Computed values

| formula | symmetry | case | functional | remark | result | observed |
|---|---|---|---|---|---|---|
| monoclinic ordered In₀.₇₅Ga₀.₂₅Se | Cm | isolated sheet, 2 layers thick | revPBE+D3(BJ) | doubtful | valence band maximum below the vacuum level 5.7 eV | - |
| zinc-blende aluminum arsenide | - | - | r²SCAN+D3(BJ) | - | B_0 79 GPa | bulk modulus 77 GPa (zincblende) |
| beta-silicon nitride | - | - | r2SCAN meta-GGA | - | lattice constant a 7.604 Å; lattice constant c 2.905 Å | a = 7.606, c = 2.909 Å (β) |
| 1T-PtSSe | - | - | r2SCAN meta-GGA | doubtful: it includes the strain energy of another functional's geometry | formation energy from the elements -0.4 eV atom⁻¹ | - |